Simulation summary

PET-OMat-S (machine-learned potential) run on ordered HfSn0.5Si0.5O4 (I-4m2), neutral V_Hf (8-fold site), 24-atom cell, from the pure elements finished: defect formation enthalpy ΔH_f = 17.24 eV
PET-MAD-S 1.6 (machine-learned potential) run on ordered Sc0.5In0.5N (P4/mmm) finished: volume per atom = 12.0 A^3/atom
optB88-vdW run on TiWSi4(110) surface (F222), 4.0 Å film (remark: doubtful: it includes the strain energy of another functional's geometry) finished: surface formation energy = 2.18 J/m2
PBEsol+D3(BJ) run on chalcopyrite AGSe(110) surface, 8.6 Å film finished: theoretical bandgap = 1.27 eV; vs measured: bulk AgGaSe2 (I-42d): band gap 1.83 eV (direct)
PBEsol run on Ti4C3N (Pm-3m), Cl substituting for C, 1 in 12 (remark: doubtful) finished: substitution energy E_sub = 1.01 eV
PBEsol run on In (I4/mmm), (001) surface, 13.7 Å film (remark: doubtful) finished: N(E) within ~0.2 eV of E_F = 0.463 states/eV per atom
PBE run on LaYAl4 (F-43m) finished: N(E) within ~0.4 eV of E_F = 0.568 states/eV per atom
HSE06@PBE run on MgSn3O4 (Pmm2), two-dimensional structure, 2 layers (remark: doubtful) finished: valence band maximum below the vacuum level = 5.24 eV
PBE+D3(BJ) run on HfGeTe4 (Cmc2_1), neutral Ge_i, 36-atom cell (remark: doubtful) finished: total magnetic moment per cell = 0.168 Bohr magnetons, largest atomic spin magnetic moment = 0.013 Bohr magnetons
PBE run on K4ZnP2(11-20) surface (R-3m), 14.2 Å film finished: E_vac − E_CBM = 2.31 eV
PBEsol run on In3AlGa2S3Se3, Te_Se in a sheet, 1 in 9 finished: lattice constant a = 6.555 Å, thickness excluding van der Waals radii = 5.352 Å, average distance from the dopant site to its 3 nearest neighbors = 2.769 Å, relative variation of the area per atom = 0.777 %
LAK run on Mg2CdZn3O6 (R3) (remark: doubtful: it includes the strain energy of another functional's geometry) finished: ΔE_mix vs. P3m1 MgZnO2 and P3m1 CdZnO2 = -7.057 meV/atom
PBEsol run on Ta2WMo2(010) surface (Fmmm), 4.6 Å film finished: surface formation energy = 3.01 J/m2
PBE+D3(BJ) run on MoReS4 (Pm) finished: N(E) within ~0.2 eV of E_F = 0.467 states/eV per atom
PBEsol run on ZrSiC2(11-20) surface (P6_3mc), 6.6 Å film finished: average distance from each atom to its closest neighbor = 1.914 Å, film thickness (nucleus to nucleus) = 5.209 Å, minimum interatomic distance = 1.787 Å
r²SCAN run on ordered Hf0.5Ti0.5C (R-3m) finished: N(E) within ~0.4 eV of E_F = 0.138 states/eV per atom